Formula, Symmetry, System, Method, Remark, Result
Ca₂Si₃O₈, "C2/m, No. 12", -, WC, -, hole effective mass (harmonic mean over directions) 2.333 m0
CsAsCl₆, "F-43m, No. 216", on the lattice of CsVCl6, PBEsol, doubtful, hole effective mass (harmonic mean over directions) 2.033 m0
NbCs₃O₈, "I-42m, No. 121", on the lattice of Rb3NbO8, r²SCAN, doubtful, hole effective mass (harmonic mean over directions) 3.532 m0
LiNbO3-type MgTiO3, R3c, +1.5% uniaxial strain along [1-100], r²SCAN, -, hole effective mass (harmonic mean over directions) 2.067 m0; total energy per atom referenced to zero strain 1.786 meV/atom; uniaxial stress (tension positive) 3.744 GPa
SeOCl₂, "Pca2₁, No. 29", -, rev-vdW-DF2, -, hole effective mass (harmonic mean over directions) 2.041 m0
LiVSe2, R3m, -, LDA, -, hole effective mass (harmonic mean over directions) 1.245 m0
Si₂HCl₅, "P2₁/c, No. 14", "+3.6% uniaxial strain along [001], other dimensions held", r²SCAN+D3(BJ), -, hole effective mass (harmonic mean over directions) 2.979 m0
Cu3TaS3Te, R3m, "+2% uniaxial strain along [1-100], other dimensions held", rev-vdW-DF2, -, hole effective mass (harmonic mean over directions) 0.658 m0
MgAgCuSiSe₂Te₂, "C2, No. 5", -, PBEsol, -, hole effective mass (harmonic mean over directions) 0.224 m0
GaCuSTe, "Cc, No. 9", -, PBEsol, -, hole effective mass (harmonic mean over directions) 0.221 m0; Hill shear modulus 31.52 GPa; modulus of elasticity (Hill average) 82.12 GPa; polycrystalline Poisson's ratio ν (Hill average) 0.303; longitudinal wave velocity of the polycrystalline aggregate 4.504 km/s
MgPbS₂, "P3m1, No. 156", at 8 GPa, PBEsol, -, hole effective mass (harmonic mean over directions) 0.495 m0
C₄H₈N₃O₄P, "P1, No. 1", -, LDA, -, hole effective mass (harmonic mean over directions) 4.905 m0
C₃S₈, "P-1, No. 2", at 1 GPa, rVV10, -, hole effective mass (harmonic mean over directions) 1.107 m0
Ge₅Si₂, "R3m, No. 160", at 1.5 GPa, r²SCAN, -, hole effective mass (harmonic mean over directions) 0.114 m0
Mg2SnTe4, I-42m, -, BLYP+D3(BJ), -, hole effective mass (harmonic mean over directions) 0.645 m0; Hill shear modulus 11.82 GPa; modulus of elasticity (Hill average) 31.13 GPa; elastic constant C11 35.73 GPa; elastic constant C12 18.63 GPa
C2H16Ga9N, P21, -, r²SCAN+D3(BJ), doubtful, hole effective mass (harmonic mean over directions) 1.450 m0
RbY2TlSe4, P-6m2, -, PBEsol, -, hole effective mass (harmonic mean over directions) 0.598 m0; Hill shear modulus 23.89 GPa; modulus of elasticity (Hill average) 60.16 GPa; elastic constant C11 71.98 GPa; elastic constant C12 25.79 GPa
TaF₅, "P4/n, No. 85", on the lattice of VF5, rev-vdW-DF2, doubtful, hole effective mass (harmonic mean over directions) 7.899 m0
LiCN, "Pnma, No. 62", +3.6% shear strain between [001] and [010], TM, doubtful, hole effective mass (harmonic mean over directions) 5.248 m0
corundum-type In₂O₃, "R-3c, No. 167", +4.5% shear strain between [1-100] and [11-20], HSE06, doubtful, hole effective mass (harmonic mean over directions) 1.485 m0
CO₂, "R-3c, No. 167", at 0.5 GPa, r²SCAN+D3(BJ), doubtful, hole effective mass (harmonic mean over directions) 4.339 m0
MgSiO3 post-perovskite, Cmcm, -, PBEsol, doubtful, hole effective mass (harmonic mean over directions) 1.099 m0
CaSr₂O₂I₂, "C2/m, No. 12", -, PBEsol, -, hole effective mass (harmonic mean over directions) 1.163 m0; Hill shear modulus 15.18 GPa; modulus of elasticity (Hill average) 39.32 GPa; polycrystalline Poisson's ratio ν (Hill average) 0.295; longitudinal wave velocity of the polycrystalline aggregate 3.384 km/s
GaMnInBr₆, "P312, No. 149", -, PBEsol, -, hole effective mass (harmonic mean over directions) 0.591 m0; largest single-site spin moment (m_max) 4.341 μ_B; magnetocrystalline anisotropy energy (positive for an easy axis) 0.015 meV/atom; MAE density (easy axis if positive) 0.079 MJ/m³; local orbital moment on the most magnetic species 0.015 μ_B
C₂₂H₁₄N₂, "P2₁/c, No. 14", -, optB86b-vdW, doubtful, hole effective mass (harmonic mean over directions) 2.729 m0
AlGa₄BAs₆, "P3m1, No. 156", -, MGGAC, -, hole effective mass (harmonic mean over directions) 0.215 m0
BiSF, "P6₃mc, No. 186", on the lattice of BiSeF, GLLB-SC, -, hole effective mass (harmonic mean over directions) 0.905 m0
AlMgAsSe, "R3m, No. 160", -, PBEsol, -, hole effective mass (harmonic mean over directions) 0.261 m0
C₆H₆O₇, "P2₁2₁2₁, No. 19", at 1 GPa, r²SCAN+D3(BJ), doubtful, hole effective mass (harmonic mean over directions) 7.657 m0
Cu2GaAlO4, P-3m1, -, PBEsol, doubtful, hole effective mass (harmonic mean over directions) 3.927 m0
CdI2-type NiO₂, -, +0.8% uniaxial strain along [1-100], r²SCAN+rVV10, doubtful, hole effective mass (harmonic mean over directions) 3.207 m0
ZnIn4P4Se, R3m, +1.6% biaxial strain in the (0001) plane, r²SCAN, -, hole effective mass (harmonic mean over directions) 0.193 m0; total energy per atom referenced to zero strain 5.486 meV/atom; average in-plane stress (tensile positive) 2.167 GPa